r²SCAN gives a two-dimensional crystal of CdCl$_2$ (cadmium dichloride) [R$\bar{3}$m] (3 layers) an ionization energy of 8.4 eV.

LAK gives a (100) slab of BaS$_2$ (barium disulfide) [Cmmm] (8.6 Å film) (remark: doubtful: it includes the strain energy of another functional's geometry) a surface energy of 0.9 J/m2.

PBEsol predicts that Al at the Ge position (site 3 of 3) in a sheet of GeAs (germanium monoarsenide) (16.7% Al) has a work function of 5.4 eV.

PBEsol predicts that a (11$\bar{2}$0) slab of NaBiTe$_2$ [R3m] (7.9 Å film) has an electron affinity of 4.0 eV.